MgCuPI (Pmm2) by PET-OMAD-S (machine-learned potential) -> Hill shear modulus 11.86 GPa, E_VRH 32.66 GPa, VRH Poisson's ratio 0.377
Cd2HgSeTe2 (I-4m2) by r2SCAN -> Hill shear modulus 14.28 GPa, E_VRH 38.65 GPa, elastic stiffness constant C11 68.10 GPa, elastic stiffness constant C12 26.46 GPa, elastic stiffness constant C13 38.30 GPa, elastic stiffness constant C33 53.57 GPa
PtRh₅Al₆ (Cmmm) by PET-OMat-S (machine-learned potential) -> Hill shear modulus 69.07 GPa, E_VRH 184.6 GPa, highest phonon frequency at q = 0 for the cell used in the calculation 382.4 cm⁻¹, VRH Poisson's ratio 0.336, longitudinal acoustic velocity (polycrystalline average) 5.642 km/s, polycrystalline shear wave velocity 2.804 km/s
zinc-blende magnesium selenide by WC -> Hill shear modulus 14.71 GPa, E_VRH 40.03 GPa, elastic stiffness constant C11 58.62 GPa, elastic stiffness constant C12 42.43 GPa, elastic stiffness constant C44 21.93 GPa, VRH Poisson's ratio 0.360
Sc7Ga5Ge6O30 (P1) by MACE-MPA-0 (machine-learned potential) -> Hill shear modulus 57.28 GPa, E_VRH 150.8 GPa, highest phonon frequency at q = 0 for the cell used in the calculation 806.2 cm⁻¹, mixing enthalpy with respect to C2/c Sc₂GeO₅ and C2/c Ga₂GeO₅ 22.94 meV per atom, VRH Poisson's ratio 0.316, longitudinal acoustic velocity (polycrystalline average) 6.965 km/s
Pt₆Zn₂PbSb₃ (Pm) by SevenNet-l3i5 (machine-learned potential) -> Hill shear modulus 25.28 GPa, E_VRH 70.00 GPa, highest phonon frequency at q = 0 for the cell used in the calculation 192.4 cm⁻¹, mixing enthalpy with respect to Cmcm Pt₃ZnSb₂ and Cmcm Pt₃ZnPb₂ 4.879 meV per atom, VRH Poisson's ratio 0.385, longitudinal acoustic velocity (polycrystalline average) 3.257 km/s
tetragonal antiperovskite Li₂HOCl by SevenNet-l3i5+D3(BJ) (machine-learned potential) -> Hill shear modulus 23.81 GPa, E_VRH 59.92 GPa, elastic stiffness constant C11 79.60 GPa, elastic stiffness constant C12 60.31 GPa, elastic stiffness constant C13 24.56 GPa, elastic stiffness constant C33 40.18 GPa
Co3PdFe (Cmcm) by MACE-MPA-0 (machine-learned potential) -> Hill shear modulus 56.22 GPa, E_VRH 151.6 GPa, highest phonon frequency at q = 0 for the cell used in the calculation 236.8 cm⁻¹, VRH Poisson's ratio 0.348, longitudinal acoustic velocity (polycrystalline average) 5.143 km/s, polycrystalline shear wave velocity 2.481 km/s